Computed values

formula & space group & system & experimental value & theory & remark & result \\
\hline
AlHf2NbO8 & I-4m2 & -0.8% biaxial strain in the (001) plane & - & DFT-r2SCAN & - & onset of the high-absorption region (α ≥ 10/μm) 4.444 eV; reflectance (589 nm) 13.41 %; n(589 nm) 2.155; extinction coefficient κ (λ = 589 nm) 0.000; n(193 nm) 2.680; extinction coefficient κ (λ = 193 nm) 0.733 \\
SnGe$_2$Br$_6$ & No. 12 & - & - & rSCAN & - & onset of the high-absorption region (α ≥ 10/μm) 3.268 eV; reflectance (589 nm) 20.78 %; n(589 nm) 2.676; extinction coefficient κ (λ = 589 nm) 0.000; n(193 nm) 1.270; extinction coefficient κ (λ = 193 nm) 2.284 \\
ZnCu2SiTe3S & Pc & - & - & DFT-r2SCAN & - & onset of the high-absorption region (α ≥ 10/μm) 2.186 eV; reflectance (589 nm) 32.60 %; n(589 nm) 3.622; extinction coefficient κ (λ = 589 nm) 0.368; n(193 nm) 1.800; extinction coefficient κ (λ = 193 nm) 2.161 \\
IrCo$_3$Ti$_4$P$_4$ & No. 215 & - & - & DFT-HSE06 & - & onset of the high-absorption region (α ≥ 10/μm) 2.879 eV; reflectance (589 nm) 37.80 %; n(589 nm) 4.193; n(193 nm) 1.560; extinction coefficient κ (λ = 193 nm) 2.495 \\
HfSiC$_2$ & No. 160 & - & - & DFT-HSE06 & - & onset of the high-absorption region (α ≥ 10/μm) 2.351 eV; reflectance (589 nm) 30.95 %; n(589 nm) 3.492; extinction coefficient κ (λ = 589 nm) 0.229; n(193 nm) 2.333; extinction coefficient κ (λ = 193 nm) 1.776 \\
AlLuB$_2$O$_6$ & No. 148 & - & - & DD-r2SCANH & - & onset of the high-absorption region (α ≥ 10/μm) 9.851 eV; reflectance (589 nm) 6.291 %; n(589 nm) 1.670; extinction coefficient κ (λ = 589 nm) 0.000; n(193 nm) 1.779; extinction coefficient κ (λ = 193 nm) 0.000 \\
B$_4$BiAsSb$_2$ & No. 38 & -0.8% biaxial strain in the (001) plane & - & B3PW91 & - & onset of the high-absorption region (α ≥ 10/μm) 3.670 eV; reflectance (589 nm) 28.66 %; n(589 nm) 3.305; extinction coefficient κ (λ = 589 nm) 0.014; n(193 nm) 3.033; extinction coefficient κ (λ = 193 nm) 3.575 \\
GaAl4P4As & R3m & +3.6% shear strain between [0001] and [11-20] & - & mBJ & - & onset of the high-absorption region (α ≥ 10/μm) 3.722 eV; reflectance (589 nm) 24.07 %; n(589 nm) 2.926; extinction coefficient κ (λ = 589 nm) 0.000; n(193 nm) 1.896; extinction coefficient κ (λ = 193 nm) 2.973 \\
gamma-trisilicon tetranitride & - & -1.5% biaxial strain in the (111) plane & unstrained Si3N4 (phase not stated): refractive index = 2 (at 500 nm) & DFT-PBEsol & - & onset of the high-absorption region (α ≥ 10/μm) 5.842 eV; reflectance (589 nm) 16.34 %; n(589 nm) 2.357; extinction coefficient κ (λ = 589 nm) 0.000; n(193 nm) 3.060; extinction coefficient κ (λ = 193 nm) 0.348 \\
NiAs-type baria & No. 194 & -0.8% biaxial strain in the (11-20) plane & unstrained BaO (rock-salt, Fm-3m): refractive index = 1.98 (at 589 nm) & TASK & - & onset of the high-absorption region (α ≥ 10/μm) 5.260 eV; reflectance (589 nm) 10.13 %; n(589 nm) 1.934; extinction coefficient κ (λ = 589 nm) 0.000; n(193 nm) 2.305; extinction coefficient κ (λ = 193 nm) 0.592 \\
silver(I) cyanide & No. 183 & - & AgCN (R3m): refractive index = 1.94 (at 589 nm, greatest principal value) & MGGAC & - & onset of the high-absorption region (α ≥ 10/μm) 3.330 eV; reflectance (589 nm) 11.13 %; n(589 nm) 2.001; extinction coefficient κ (λ = 589 nm) 0.000; n(193 nm) 1.688; extinction coefficient κ (λ = 193 nm) 0.498 \\
ordered Zn$_{0.5}$Cd$_{0.5}$Se$_{0.25}$Te$_{0.75}$ & No. 38 & - & - & r2SCANh & - & onset of the high-absorption region (α ≥ 10/μm) 3.019 eV; reflectance (589 nm) 22.66 %; n(589 nm) 2.805; extinction coefficient κ (λ = 589 nm) 0.172; n(193 nm) 1.852; extinction coefficient κ (λ = 193 nm) 2.119 \\
cubic perovskite potassium metaniobate & - & - & KNbO3 (Amm2): refractive index = 2.3 & DFT-HSE06 & - & onset of the high-absorption region (α ≥ 10/μm) 3.726 eV; reflectance (589 nm) 15.09 %; n(589 nm) 2.270; extinction coefficient κ (λ = 589 nm) 0.000; n(193 nm) 2.121 \\
PbCu3InS4 & Ama2 & - & - & DFT-PBEsol & - & onset of the high-absorption region (α ≥ 10/μm) 1.515 eV; reflectance (589 nm) 39.51 %; n(589 nm) 3.776; extinction coefficient κ (λ = 589 nm) 1.470; n(193 nm) 1.713; extinction coefficient κ (λ = 193 nm) 2.160 \\
HfLaSbO$_6$ & No. 149 & +0.5% biaxial strain in the (11-20) plane & - & DFT-r2SCAN & - & onset of the high-absorption region (α ≥ 10/μm) 4.968 eV; reflectance (589 nm) 10.94 %; n(589 nm) 1.988; extinction coefficient κ (λ = 589 nm) 0.000; n(193 nm) 2.309; extinction coefficient κ (λ = 193 nm) 0.473 \\
elemental silicon & No. 136 & - & Si (diamond, Fd-3m): refractive index = 3.4 (300 K) & mBJ & - & onset of the high-absorption region (α ≥ 10/μm) 2.673 eV; reflectance (589 nm) 30.73 %; n(589 nm) 3.488; extinction coefficient κ (λ = 589 nm) 0.003; n(193 nm) 1.326; extinction coefficient κ (λ = 193 nm) 2.784 \\
In$_2$CS & No. 122 & +3% uniaxial strain along [110] & - & DFT-r2SCAN & - & onset of the high-absorption region (α ≥ 10/μm) 2.483 eV; reflectance (589 nm) 26.35 %; n(589 nm) 3.074; extinction coefficient κ (λ = 589 nm) 0.314; n(193 nm) 1.882; extinction coefficient κ (λ = 193 nm) 1.973 \\
tungsten sulfide tetrabromide & No. 2 & - & - & r2SCAN+D3(BJ) & - & onset of the high-absorption region (α ≥ 10/μm) 1.749 eV; reflectance (589 nm) 28.95 %; n(589 nm) 2.893; extinction coefficient κ (λ = 589 nm) 1.063; n(193 nm) 1.981; extinction coefficient κ (λ = 193 nm) 0.868 \\
chalcopyrite ZnSnP2 & I-42d & +1% biaxial strain in the (001) plane & - & DFT-PBEsol & - & onset of the high-absorption region (α ≥ 10/μm) 1.797 eV; reflectance (589 nm) 43.50 %; n(589 nm) 4.364; extinction coefficient κ (λ = 589 nm) 1.458; n(193 nm) 1.233; extinction coefficient κ (λ = 193 nm) 2.543 \\
2H-strontium nickelate & - & - & - & DFT-r2SCAN & - & onset of the high-absorption region (α ≥ 10/μm) 2.169 eV; n(589 nm) 3.883; extinction coefficient κ (λ = 193 nm) 1.039 \\
AlInZn$_3$Se$_6$ & No. 146 & +3% biaxial strain in the (0001) plane & - & DFT-r2SCAN & - & onset of the high-absorption region (α ≥ 10/μm) 3.140 eV; reflectance (589 nm) 22.22 %; n(589 nm) 2.777; extinction coefficient κ (λ = 589 nm) 0.126; n(193 nm) 2.385; extinction coefficient κ (λ = 193 nm) 1.975 \\
Rb2TeO2F4 & I4/m & - & - & DD-r2SCANH & - & onset of the high-absorption region (α ≥ 10/μm) 9.624 eV; reflectance (589 nm) 2.821 %; n(589 nm) 1.404; extinction coefficient κ (λ = 589 nm) 0.000; n(193 nm) 1.459; extinction coefficient κ (λ = 193 nm) 0.000 \\
ZnN6 & C2 & - & - & DFT-HSE06 & - & onset of the high-absorption region (α ≥ 10/μm) 5.207 eV; reflectance (589 nm) 9.800 %; n(589 nm) 1.911; extinction coefficient κ (λ = 589 nm) 0.000; n(193 nm) 2.913; extinction coefficient κ (λ = 193 nm) 1.435 \\
KCO$_2$H & No. 63 & +1% biaxial strain in the (100) plane & - & r2SCANh & doubtful: the result may owe much to the strain of another method's geometry & onset of the high-absorption region (α ≥ 10/μm) 7.035 eV \\
ordered Ga$_{0.5}$Al$_{0.5}$Se & No. 187 & -3% biaxial strain in the (0001) plane & - & HSE06+D3 & - & onset of the high-absorption region (α ≥ 10/μm) 3.575 eV; reflectance (589 nm) 20.65 %; n(589 nm) 2.666; extinction coefficient κ (λ = 589 nm) 0.000; n(193 nm) 2.569; extinction coefficient κ (λ = 193 nm) 2.178 \\
GaCd$_2$CuSe$_4$ & No. 31 & - & - & evGW@r2SCAN & - & onset of the high-absorption region (α ≥ 10/μm) 2.538 eV; reflectance (589 nm) 22.98 %; n(589 nm) 2.818; n(193 nm) 2.201; extinction coefficient κ (λ = 193 nm) 1.685 \\
selenious anhydride & No. 26 & +2% biaxial strain in the (010) plane, other dimensions held & unstrained SeO2 (P42/mbc): refractive index = 1.76 (at 589 nm) & GAM & - & onset of the high-absorption region (α ≥ 10/μm) 4.140 eV; reflectance (589 nm) 13.17 %; n(589 nm) 2.139; extinction coefficient κ (λ = 589 nm) 0.000; n(193 nm) 1.790; extinction coefficient κ (λ = 193 nm) 1.192 \\
perovskite cadmium metatitanate & No. 62 & +1.6% uniaxial strain along [001], other dimensions held & - & GW (G0W0 from PBE) & - & onset of the high-absorption region (α ≥ 10/μm) 3.859 eV; reflectance (589 nm) 18.09 %; n(589 nm) 2.480; extinction coefficient κ (λ = 589 nm) 0.000; n(193 nm) 1.970; extinction coefficient κ (λ = 193 nm) 1.181 \\
ordered Mg$_{0.5}$Cd$_{0.5}$PbO$_2$ & No. 25 & - & - & TASK & - & onset of the high-absorption region (α ≥ 10/μm) 3.288 eV; reflectance (589 nm) 14.01 %; n(589 nm) 2.196; extinction coefficient κ (λ = 589 nm) 0.000; n(193 nm) 2.149; extinction coefficient κ (λ = 193 nm) 0.965 \\
Mg$_2$AsN$_3$ & No. 36 & +1.12% shear strain between [100] and [001] & - & DD-r2SCANH & - & onset of the high-absorption region (α ≥ 10/μm) 6.005 eV; reflectance (589 nm) 11.34 %; n(589 nm) 2.015; extinction coefficient κ (λ = 589 nm) 0.000; n(193 nm) 2.702; extinction coefficient κ (λ = 193 nm) 0.297 \\
Na$_2$Se$_5$ & No. 12 & +0.75% shear strain between [001] and [010] & - & GW (G0W0 from HSE06) & - & onset of the high-absorption region (α ≥ 10/μm) 2.209 eV; reflectance (589 nm) 34.81 %; n(589 nm) 3.852; extinction coefficient κ (λ = 589 nm) 0.307; n(193 nm) 1.486; extinction coefficient κ (λ = 193 nm) 1.521 \\
LiYO2 & P4/nmm & on the lattice of LiBiO2 & - & rev-vdW-DF2 & - & onset of the high-absorption region (α ≥ 10/μm) 4.677 eV; reflectance (589 nm) 12.04 %; n(589 nm) 2.063; extinction coefficient κ (λ = 589 nm) 0.011; n(193 nm) 2.486; extinction coefficient κ (λ = 193 nm) 0.980 \\